Simulation summary

r²SCAN run on Ti13Mo13Si2C24 (P1), far pair finished: shortest distance between the two Si atoms = 3.913 Å
GGA-PBEsol run on Ga13Si2Al5B5As25 (P1), far pair finished: shortest distance between the two Si atoms = 6.560 Å
r²SCAN run on Cr₁₆Si₂Al₉ (C2/m), closely spaced impurity pair finished: shortest distance between the two Si atoms = 2.563 Å
r²SCAN run on Y₄Ru₆SiGe₉ (P1), middle pair finished: shortest distance between the two Si atoms = 3.674 Å
r²SCAN run on Al16P10SiAs5 (P1), close pair finished: shortest distance between the two Si atoms = 2.903 Å
HSE run on Rb₃K₃Pd₃SiC₅ (P3), far configuration finished: shortest distance between the two Si atoms = 5.410 Å
r²SCAN run on Pd₇SiAl₈ (Cmmm), middle pair finished: shortest distance between the two Si atoms = 4.313 Å